Computed values

With RPBE ΔSCF on r2SCAN+rVV10 geometries, we obtain for an F atom (in FS; bonded to S) of reacted SF6 (split into FS (on W) and 5 × F (on W)) on clean (110) surface of tungsten (0.88 nm⁻² coverage) (remark: not checked against measurements; other products may be lower) a F 1s CLS vs. S-bonded F in gas-phase SF6 (WF of the adsorbate-free surface added) of -7.00 eV.
Calculations on an F atom (bonded to Ti of the surface) of reacted F2 (split into 2 × F (on Ti)) on bare anatase TiO2(101) (coverage 0.86 per nm²) with PBEsol ΔSCF on r2SCAN+rVV10 geometries (remark: not checked against measurements; other products may be lower) yield a chemical shift ΔEb of the fluorine 1s binding energy relative to fluorine bonded to fluorine in F2 vapour of -7.40 eV.
Calculations on a nearest-neighbor F_i–O_i pair in Ge-I (at the measured lattice, charge -1, atom: F with 4 Ge at 2.13 to 2.72 Å and 1 O at 2.63 Å, part of the defect) with PBEsol ΔSCF on r2SCAN geometries (remark: such values missed their lab check, which had only other elements; one k-point can split like atoms by about 0.3 eV) yield a F 1s core-level binding energy shift relative to interstitial F in charge state -1 of 0.28 eV.
With PBEsol ΔSCF on r2SCAN geometries, we obtain for a nearest-neighbor F_O–Si_Hf pair in ordered Hf0.5Zr0.5O2 (space group Pc, #7) (polar orthorhombic phase, Hf and Zr in alternate (001) planes, charge +1, on the O site with 2 Hf at 2.04 to 2.13 Å and 1 Zr at 2.17 Å, atom: F with 1 Hf at 2.07 Å, 1 Zr at 2.19 Å and 1 O at 2.63 Å, part of the defect) (remark: such values missed their lab check, which had only other elements) a F 1s core-level shift with respect to F_O in the +1 charge state of -0.82 eV.